At the GGA-PBEsol level, the (010) surface of Sr2Ni2As2N (C2/m) (5.9 Å film) shows a theoretical electronic band gap of 0.00 eV.
At the GGA-PBEsol level, a neutral K vacancy in Rb3KH4 (Pm-3m) (32-atom cell, from the pure elements) shows a formation energy E_f of 2.72 eV.
At the HSEsol level, orthorhombic TiW₃(010) (Immm) (6.6 Å film) (remark: doubtful: it includes the strain energy of another functional's geometry) shows an E_surf of 3.62 J m⁻².
At the r2SCAN+rVV10 level, Cr at the Si position (Cr_Si) in ε-FeSi-type NiSi (1 in 16) shows a density of electronic states g(E) within roughly 0.4 eV on either side of the Fermi level of 0.319 states/eV per atom, an electron spin polarization in an energy window around E_F of -0.91 %, a total magnetic moment per cell of 4.25 μB and a highest spin magnetic moment among all atomic sites of 3.319 μB.
According to GGA-PBEsol, P at the S position (P_S) (site 2 of 2) in orthorhombic MgCd₂S₃ (Immm) (1 in 15) has a ΔE_sub of 2.46 eV.
According to r2SCAN meta-GGA, monoclinic Ga₄Al₂As₃P₃ (C2) has a cell volume per atom of 21.5 A^3/atom.
According to SevenNet-l3i5 (machine-learned potential), trigonal Ru₂IrO₆ (P-3m1) has a lowest Γ-point phonon frequency excluding acoustic modes (imaginary reported as negative) of 120.7 cm^-1.
At the MACE-MPA-0 (machine-learned potential) level, triclinic Li₂SnPb₃Cl₁₀ (P1) (remark: doubtful: it relaxed to a cell whose proportions differ from the given one's by over 8%) shows a formation enthalpy of -1.38 eV per atom.
According to GGA-PBEsol, Zr2PdAl3 (P63/mmc) has a single-crystal elastic constant C33 of 226.3 GPa, a single-crystal elastic constant C44 of 81.12 GPa, a Hill-averaged Poisson ratio of 0.248, a speed of sound (longitudinal, polycrystalline) of 6.308 km/s, a transverse wave speed c_T in a polycrystalline solid of 3.649 km/s and a θ_D from the mean sound velocity of 469.4 K.
According to GGA-PBEsol, a neutral vacant vanadium site (Va_V) (6-fold site) in hexagonal V₃GaC₂ (P6₃/mmc) (48-atom cell, from the pure elements) has a formation energy E_f of 5.36 eV.
At the GAM level, rhombohedral Mg₄Pd₃Au (R-3m) shows a density of electronic states g(E) within roughly 0.4 eV on either side of the Fermi level of 0.366 states/eV per atom.
According to TM, orthorhombic BaSr₃Au₂O (Immm) (remark: doubtful: it includes the strain energy of another functional's geometry) has a formation enthalpy of -1.03 eV per atom.